* RaAgSF (P4/nmm), +1.5% uniaxial strain along [001]: PBEsol cell volume per atom 21.5 Å^3/atom
* Ti$_3$Pt$_3$Ge$_2$Si (Imm2), -0.8% biaxial strain in the (001) plane: MACE-MPA-0 (machine-learned potential) cell volume per atom 17.6 Å^3/atom